Calculated properties

HfTi4CN4 in No. 160, -0.75% equibiaxial strain in (0001); PET-OMAD-S (machine-learned potential); cell volume per atom 9.8 Å3/atom
Ti2ZrO6 in No. 5; DFT-PBE; E_f -3.05 eV atom⁻¹
Pb6OTe5 in C2/m, +1.2% biaxial strain in the (001) plane; GFN1-xTB (tight binding); cell volume per atom 27.1 Å3/atom
AlCuCo in No. 156; SCAN; magnetization M 0.51 μB per atom